Computed values

SiO2 on Si0.75Ge0.25(001) strained to Si, Si dangling bond (backed by two Si and one Ge, a model of the Pb1 centre) near the interface, 1.0 Å into the Si0.75Ge0.25 from interface 1, total charge 0, reaction: Si• + NH3 → Si-NH2 + H by r2SCAN meta-GGA (remark: one path at one site in one model; the bonds that change differ from those named; the released atom ends up bonded, not free; only H's modes are counted; not checked against measurements) -> zero-point energy contribution to the forward reaction barrier for hydrogen (¹H) -0.195 eV, forward-barrier shift from zero-point motion with deuterium -0.138 eV, ΔZPE of the reverse barrier with hydrogen -0.077 eV, zero-point shift of the backward barrier, ²H -0.054 eV, zero-point energy correction to the reaction energy, with hydrogen -0.119 eV, difference in zero-point energy between products and reactants, with deuterium -0.084 eV
an O vacancy near the interface of amorphous La2O3 on amorphous SiO2, 5.9 Å into the amorphous SiO2 from interface 1, total charge +1, reaction: Si-H-Si → Si-Si + H on a nearby anion by r2SCAN meta-GGA (remark: one path at one site in one model; the products have a lower arrangement; only H's modes are counted; not checked against measurements) -> zero-point energy contribution to the forward reaction barrier for hydrogen (¹H) -0.065 eV, forward-barrier shift from zero-point motion with deuterium -0.046 eV, ΔZPE of the reverse barrier with hydrogen -0.155 eV, zero-point shift of the backward barrier, ²H -0.110 eV, zero-point energy correction to the reaction energy, with hydrogen 0.089 eV, difference in zero-point energy between products and reactants, with deuterium 0.063 eV
SiO2 on (001) silicon (model 2), Si dangling bond (backed by three Si, a centre of the Pb family) near the interface, 1.1 Å into the Si from interface 1, total charge -1, reaction: Si-H → H in one of that atom's back bonds by r2SCAN meta-GGA (remark: one path at one site in one model; a carrier stays in the bands, so the reacting atoms have another charge; only H's modes are counted, with one too many at the saddle; the same calculation in HSE06 missed its lab check) -> zero-point energy contribution to the forward reaction barrier for hydrogen (¹H) -0.027 eV, forward-barrier shift from zero-point motion with deuterium -0.019 eV, ΔZPE of the reverse barrier with hydrogen -0.004 eV, zero-point shift of the backward barrier, ²H -0.003 eV, zero-point energy correction to the reaction energy, with hydrogen -0.023 eV, difference in zero-point energy between products and reactants, with deuterium -0.016 eV
a Ga dangling bond (backed by two As and one O) near the interface of Al2O3 on Ga-terminated GaAs(001), 0.8 Å into the GaAs from interface 1, the upper cation-terminated (001) face of GaAs against Al2O3, total charge 0, reaction: among the atoms of Ga-H + HF, a step that breaks Ga-H, Al-O, Al-O, O-Al and F-H and forms Ga-O, O-Al, O-Al, Al-F, Al-F, Al-O, Al-O and H-H by r2SCAN meta-GGA (remark: one path at one site in one model; a more direct path may be much lower; the start is hardly a minimum; the products have a lower arrangement; only H's modes are counted, with one too many at the saddle; not checked against measurements) -> zero-point energy contribution to the forward reaction barrier for hydrogen (¹H) 0.001 eV, forward-barrier shift from zero-point motion with deuterium 0.001 eV, ΔZPE of the reverse barrier with hydrogen 0.073 eV, zero-point shift of the backward barrier, ²H 0.051 eV, zero-point energy correction to the reaction energy, with hydrogen -0.072 eV, difference in zero-point energy between products and reactants, with deuterium -0.051 eV